First-principles data

formula, system, theory, remark, activation barrier from the separately adsorbed reactants [eV]
the reaction AlI2* + CuI* → AlI3* + Cu* on Al/Cu-terminated θ-CuAl2(101), -, RPBE//rev-vdW-DF2, "a lower path, on which other bonds change too, may exist; only an estimate, as no saddle converged", 0.39
reaction between surface-bound MoBr4 and one hydrogen adatom that leaves MoBr3 and HBr adsorbed on the Si-terminated (10-11) face of hexagonal MoSi2, -, optB88-vdW//rev-vdW-DF2, "the same calculation in rev-vdW-DF2 missed its lab check; the surface itself rearranges; only an estimate, as no saddle converged; further bonds break past the saddle", 1.68
the reaction NH* + O* → OH* + N* on Si/Ti-terminated Ti5Si3(0001), -, rev-vdW-DF2, this method missed its lab check; the program warned about an electronic state; an adsorbed atom has sunk below the surface; a much lower path may exist, 3.40
HCOOH* + F* → HCOO* + HF* on Ir(211) predosed to 12.8 F per nm², surface cell area 1.09 nm², rev-vdW-DF2, "this method missed its lab check on clean surfaces' barriers; the layer rearranges into a higher form than its reference, and a lower one may exist", 1.07
the reaction Rh(acac)* + H* → Rh* + Hacac* on Rh(100), "Hacac: acetylacetone (enol), acac: acetylacetonate", rev-vdW-DF2, this method missed its lab check, 1.16
Pt(CH2CHCH2)* + H* -> Pt* + CH3CHCH2* on platinum(111), -, optB88-vdW//rev-vdW-DF2, "the same calculation in rev-vdW-DF2 missed its lab check; the saddle is only one stage's, and another may be higher; DFT didn't follow the whole path", 0.91
step ZrBr4* + H* -> ZrBr3* + HBr* over Al-terminated D0₂₃ ZrAl3(110), -, rev-vdW-DF2, "this method missed its lab check; the path's real top is probably higher; only an estimate, as no saddle converged", 2.29
reaction of adsorbed NiCl2 with adsorbed Al to form adsorbed AlCl and adsorbed NiCl on the Al-terminated (10-11) facet of Ni2Al3, -, optB88-vdW//rev-vdW-DF2, "the same calculation in rev-vdW-DF2 missed its lab check; the saddle is only one stage's, and another may be higher; DFT didn't follow the whole path", 0.77